With PBEsol, we obtain for CsNa2RhCl6 in R-3, #148 (pressurized to 2 GPa) a static dielectric constant ε$_0$ of 4.7.

Calculations on indium niobate (InNbO$_4$) in Pnc2 ((001) in-plane biaxial strain of +2.4%, no out-of-plane cell relaxation) with PBEsol yield a static dielectric constant ε$_0$ of 22.8.

With PBEsol, we obtain for RbCN in Pmmn a static dielectric constant ε$_0$ of 4.9.

Calculations on MgAl2Se4 in I-42m (+3% biaxial strain in the (001) plane, other dimensions held) with r2SCAN yield a static dielectric constant ε$_0$ of 7.6.